Computed values

MgZn3S4 (space group I-42m), Gd on Zn's site, site 4d at 0 0.5 0.25
functional: r2SCAN with HSE06 band edges
number of unpaired electrons outside 4f shells in charge state +1: 0.00
number of unpaired electrons outside 4f shells in charge state 0: 1
number of unpaired electrons outside 4f shells in charge state -1: 0.00

BaMg5Bi4 (space group P-3m1), Al on Mg's site, site 2d at 1/3 2/3 0.2, in the growth that favours it most
functional: r2SCAN+rVV10 with HSE06 band edges
energy of formation for net charge +1 with the electron chemical potential at the VBM: 0.07 eV
energy of formation for net charge 0 with the electron chemical potential at the VBM: 0.66 eV

MgPd₅P (space group P4/mmm, no. 123), Mg_Pd + Pd_Mg antisite pair, charge: 0
functional: r2SCAN
site-exchange energy for two neighboring atoms: 1.55 eV

ordered inverse spinel Zn₂SnO₄ (space group P4₁22, no. 91), (001) surface, terminated by a half layer of Zn, with ZnSnO₄ beneath
functional: r2SCAN
surface energy σ: 1.22 J m⁻²

HfZrO₄ (space group Pc, no. 7), Al_Hf–Ta_Hf center, compositionally ordered alloy
functional: HSE06
remark: the host may rearrange around Al_Hf–Ta_Hf(+2); the host may rearrange around Al_Hf(+1)
complex binding energy (Fermi level at the host's own trapped hole's level, positive = bound): 0.14 eV

Sc₄RhPt₂Zn (space group R-3m, no. 166), (01-12) surface, terminated by a half layer of Pt, with 2 Sc beneath
functional: r2SCAN
shift of the outer Pt atoms toward the vacuum, relative to the slab midplane: -0.42 Å

Sc₄As₃Te (space group P6₃/mmc, no. 194), (10-10) surface, Sc₂As₂Te-terminated, with Sc₄As₂ beneath
functional: r2SCAN
work function φ: 4.16 eV

Sb1.25Y0.75S3 (space group Pnma), random alloy
functional: r2SCAN+rVV10
V/N: 23.3 A^3/atom

Er₂NiAs₂ (space group P6₃/mmc, no. 194), (10-14) surface, As-terminated, with Er beneath
functional: r2SCAN
tensile surface stress τ averaged over in-plane directions: 1.2 N/m

MgCd3Te4 (space group Amm2), Te on Cd's site, site 2a at 0 0 0.5
functional: r2SCAN+rVV10 with HSE06 band edges
trap level Et − Ev (−2/−1): 1.53 eV
trap depth Ec − Et (−2/−1): 0.38 eV

2H-WS2 (space group P63/mmc), Re on W's site next to interstitial H
functional: HSE06
remark: shallow levels aren't counted
q_max (most positive stable charge): 2 e
lower limit of the stable charge-state range: 0 e

TiGe₂O₆ (space group C2/c, no. 15), Nb_Ti defect
functional: r2SCAN with HSE06 band edges
unpaired electron count at charge +1: 0.00
unpaired electron count at charge 0: 1

C₁₈H₂₀CuN₄O₆ (space group P-1, no. 2), (1-11) surface, H-terminated, with OH₄ beneath
functional: r2SCAN+rVV10
μ_loc (topmost Cu atoms): 0.63 μB

TaI₂Cl₃ (space group P-1, no. 2), Hᵢ defect
functional: HSE06
trap level Et − Ev (0/+1): 1.68 eV
trap depth Ec − Et (0/+1): 0.77 eV
trap level Et − Ev (−1/0): 2.09 eV
trap depth Ec − Et (−1/0): 0.35 eV

VAu₂ (space group Immm, no. 71), (001) surface, Au-terminated, with V beneath
functional: r2SCAN
surface energy σ: 1.59 J m⁻²

tetragonal LaVO4 (space group I41/amd), Si on V's site
functional: r2SCAN with HSE06 band edges
remark: further charges may be stable
photoluminescence linewidth at 300 K for recombination of a conduction-band electron with the defect in charge state 0: 0.69 eV